Simulation summary

* monoclinic zirconia [P21/c], chlorine–fluorine defect pair (Cl(O)–F(i)), charge +1, spin 1/2, on the O site with 3 Zr at a mean 2.09 Å, about C1 symmetry, nucleus: Zr with 7 O at 2.06 to 2.26 Å, 2.26 Å from the atom with the most spin: r2SCAN on HSE06 geometries (remark: this charge is never the stable one) quadrupole coupling eQVzz/h of ⁹¹Zr -19.0 MHz, net spin on the atom (in its Voronoi cell) -0.006 electrons